Calculated properties

Formula	Space group	Functional	Remark	Result
vanadium boride (V5B6)	Cmmm	r²SCAN	metallic, and in good metals electrons carry most of the heat	electronic thermal conductivity from the Wiedemann–Franz law at 300 K 58 W/(m·K); Pugh's ratio B/G 1.17; longitudinal acoustic velocity 10.6 km/s; shear wave velocity 6.68 km/s; Debye velocity 7.34 km/s; ΘD 1066 K; glass limit of κ_lat 3.2 W/(m·K)
yttrium nitride (Y4N3)	R-3m	r2SCAN+rVV10	metallic, and in good metals electrons carry most of the heat	κe at 300 K (Wiedemann–Franz, PBEsol) 31 W/(m·K); Pugh's ratio B/G 1.81; longitudinal acoustic velocity 6.09 km/s; shear wave velocity 3.43 km/s; Debye velocity 3.82 km/s; ΘD 440 K; glass limit of κ_lat 1.1 W/(m·K)
Zr4C2SeS	P-6m2	r²SCAN	metallic, and in good metals electrons carry most of the heat	electronic thermal conductivity from the Wiedemann–Franz law at 300 K 43 W/(m·K); Pugh's ratio B/G 1.44; longitudinal acoustic velocity 7.02 km/s; shear wave velocity 4.21 km/s; Debye velocity 4.66 km/s; ΘD 551 K; glass limit of κ_lat 1.4 W/(m·K)
Ba-Mg-Au-Zn compound BaMgAu2Zn	I-4m2	r²SCAN	metallic, and in good metals electrons carry most of the heat	electronic thermal conductivity from the Wiedemann–Franz law at 300 K 39 W/(m·K); Pugh's ratio B/G 3.07; longitudinal acoustic velocity 3.01 km/s; shear wave velocity 1.43 km/s; Debye velocity 1.61 km/s; ΘD 167 K; glass limit of κ_lat 0.39 W/(m·K)
L21 Cu2ZnAl	Fm-3m	r²SCAN	metallic, and in good metals electrons carry most of the heat	electronic thermal conductivity from the Wiedemann–Franz law at 300 K 180 W/(m·K); Pugh's ratio B/G 2.56; longitudinal acoustic velocity 5.38 km/s; shear wave velocity 2.73 km/s; Debye velocity 3.05 km/s; ΘD 391 K; glass limit of κ_lat 1.1 W/(m·K)
V3PdCu	I4mm	r²SCAN	metallic, and in good metals electrons carry most of the heat	electronic thermal conductivity from the Wiedemann–Franz law at 300 K 19 W/(m·K); Pugh's ratio B/G 2.83; longitudinal acoustic velocity 5.42 km/s; shear wave velocity 2.66 km/s; Debye velocity 2.98 km/s; ΘD 374 K; glass limit of κ_lat 1.1 W/(m·K)
Ca-Mg-Ga compound CaMg5Ga2	Immm	r²SCAN	metallic, and in good metals electrons carry most of the heat	electronic thermal conductivity from the Wiedemann–Franz law at 300 K 48 W/(m·K); Pugh's ratio B/G 1.85; longitudinal acoustic velocity 5.21 km/s; shear wave velocity 2.92 km/s; Debye velocity 3.25 km/s; ΘD 340 K; glass limit of κ_lat 0.76 W/(m·K)
PtSi	Cmcm	r²SCAN	metallic, and in good metals electrons carry most of the heat	electronic thermal conductivity from the Wiedemann–Franz law at 300 K 28 W/(m·K); Pugh's ratio B/G 3.57; longitudinal acoustic velocity 4.05 km/s; shear wave velocity 1.83 km/s; Debye velocity 2.06 km/s; ΘD 243 K; glass limit of κ_lat 0.67 W/(m·K)
La-Mg-Zn compound LaMg2Zn3	P6/mmm	r²SCAN	metallic, and in good metals electrons carry most of the heat	electronic thermal conductivity from the Wiedemann–Franz law at 300 K 19 W/(m·K); Pugh's ratio B/G 1.40; longitudinal acoustic velocity 4.63 km/s; shear wave velocity 2.80 km/s; Debye velocity 3.09 km/s; ΘD 337 K; glass limit of κ_lat 0.76 W/(m·K)
anti-rutile dititanium nitride	-	r²SCAN	metallic, and in good metals electrons carry most of the heat	electronic thermal conductivity from the Wiedemann–Franz law at 300 K 32 W/(m·K); Pugh's ratio B/G 1.77; longitudinal acoustic velocity 8.76 km/s; shear wave velocity 4.98 km/s; Debye velocity 5.53 km/s; ΘD 714 K; glass limit of κ_lat 2.0 W/(m·K)
Y-Au-Zn-Al compound Y4AuZn2Al	R-3m	r²SCAN	metallic, and in good metals electrons carry most of the heat	electronic thermal conductivity from the Wiedemann–Franz law at 300 K 16 W/(m·K); Pugh's ratio B/G 1.94; longitudinal acoustic velocity 4.36 km/s; shear wave velocity 2.41 km/s; Debye velocity 2.69 km/s; ΘD 281 K; glass limit of κ_lat 0.63 W/(m·K)
Pd-Al compound PdAl	P2_13	r²SCAN	metallic, and in good metals electrons carry most of the heat	electronic thermal conductivity from the Wiedemann–Franz law at 300 K 55 W/(m·K); Pugh's ratio B/G 2.25; longitudinal acoustic velocity 5.86 km/s; shear wave velocity 3.10 km/s; Debye velocity 3.46 km/s; ΘD 424 K; glass limit of κ_lat 1.1 W/(m·K)
Zr-Ni compound Zr2Ni7	C2/m	r²SCAN	metallic, and in good metals electrons carry most of the heat	electronic thermal conductivity from the Wiedemann–Franz law at 300 K 30 W/(m·K); Pugh's ratio B/G 2.44; longitudinal acoustic velocity 5.93 km/s; shear wave velocity 3.05 km/s; Debye velocity 3.42 km/s; ΘD 437 K; glass limit of κ_lat 1.2 W/(m·K)
tricopper silicide	Cmmm	r²SCAN	metallic, and in good metals electrons carry most of the heat	electronic thermal conductivity from the Wiedemann–Franz law at 300 K 110 W/(m·K); Pugh's ratio B/G 3.36; longitudinal acoustic velocity 5.35 km/s; shear wave velocity 2.47 km/s; Debye velocity 2.78 km/s; ΘD 365 K; glass limit of κ_lat 1.1 W/(m·K)
barium lanthanum nickel arsenide (BaLaNi2As2)	P-3m1	r²SCAN	metallic, and in good metals electrons carry most of the heat	electronic thermal conductivity from the Wiedemann–Franz law at 300 K 30 W/(m·K); Pugh's ratio B/G 2.12; longitudinal acoustic velocity 4.44 km/s; shear wave velocity 2.39 km/s; Debye velocity 2.66 km/s; ΘD 282 K; glass limit of κ_lat 0.65 W/(m·K)
niobium nickel arsenide (NbNiAs2)	Pnma	r²SCAN	metallic, and in good metals electrons carry most of the heat	electronic thermal conductivity from the Wiedemann–Franz law at 300 K 15 W/(m·K); Pugh's ratio B/G 1.90; longitudinal acoustic velocity 5.78 km/s; shear wave velocity 3.22 km/s; Debye velocity 3.58 km/s; ΘD 428 K; glass limit of κ_lat 1.1 W/(m·K)
magnesium cobalt boride (MgCoB4)	Pbam	r²SCAN	metallic, and in good metals electrons carry most of the heat	κe at 300 K (Wiedemann–Franz, PBEsol) 24 W/(m·K); Pugh's ratio B/G 1.28; longitudinal acoustic velocity 10.2 km/s; shear wave velocity 6.28 km/s; Debye velocity 6.92 km/s; ΘD 1014 K; glass limit of κ_lat 3.1 W/(m·K)
Ti4AlC2Se	P-6m2	r²SCAN	metallic, and in good metals electrons carry most of the heat	electronic thermal conductivity from the Wiedemann–Franz law at 300 K 42 W/(m·K); Pugh's ratio B/G 1.23; longitudinal acoustic velocity 8.13 km/s; shear wave velocity 5.07 km/s; Debye velocity 5.59 km/s; ΘD 696 K; glass limit of κ_lat 1.8 W/(m·K)
LaIrSiN	P4/nmm	r²SCAN	metallic, and in good metals electrons carry most of the heat	electronic thermal conductivity from the Wiedemann–Franz law at 300 K 20 W/(m·K); Pugh's ratio B/G 1.85; longitudinal acoustic velocity 5.67 km/s; shear wave velocity 3.18 km/s; Debye velocity 3.54 km/s; ΘD 413 K; glass limit of κ_lat 1.0 W/(m·K)
Ti-Co-Pt-Zn compound TiCoPtZn	F-43m	r²SCAN	metallic, and in good metals electrons carry most of the heat	κe at 300 K (Wiedemann–Franz, PBEsol) 19 W/(m·K); Pugh's ratio B/G 2.49; longitudinal acoustic velocity 5.05 km/s; shear wave velocity 2.58 km/s; Debye velocity 2.89 km/s; ΘD 359 K; glass limit of κ_lat 0.99 W/(m·K)
Hf5Ge3	P63/mcm	r²SCAN	metallic, and in good metals electrons carry most of the heat	electronic thermal conductivity from the Wiedemann–Franz law at 300 K 20 W/(m·K); Pugh's ratio B/G 1.72; longitudinal acoustic velocity 4.54 km/s; shear wave velocity 2.60 km/s; Debye velocity 2.89 km/s; ΘD 322 K; glass limit of κ_lat 0.76 W/(m·K)
Zr-Ga compound Zr2Ga3	Fdd2	r²SCAN	metallic, and in good metals electrons carry most of the heat	electronic thermal conductivity from the Wiedemann–Franz law at 300 K 18 W/(m·K); Pugh's ratio B/G 1.63; longitudinal acoustic velocity 5.53 km/s; shear wave velocity 3.21 km/s; Debye velocity 3.56 km/s; ΘD 405 K; glass limit of κ_lat 0.97 W/(m·K)
Mg-Rh-Zn-Ga compound MgRh2ZnGa2	P-3m1	r²SCAN	metallic, and in good metals electrons carry most of the heat	electronic thermal conductivity from the Wiedemann–Franz law at 300 K 38 W/(m·K); Pugh's ratio B/G 3.43; longitudinal acoustic velocity 4.76 km/s; shear wave velocity 2.18 km/s; Debye velocity 2.46 km/s; ΘD 301 K; glass limit of κ_lat 0.86 W/(m·K)
calcium ruthenium germanide (CaRu2Ge2)	I4/mmm	r²SCAN	metallic, and in good metals electrons carry most of the heat	electronic thermal conductivity from the Wiedemann–Franz law at 300 K 28 W/(m·K); Pugh's ratio B/G 2.01; longitudinal acoustic velocity 5.13 km/s; shear wave velocity 2.80 km/s; Debye velocity 3.13 km/s; ΘD 355 K; glass limit of κ_lat 0.87 W/(m·K)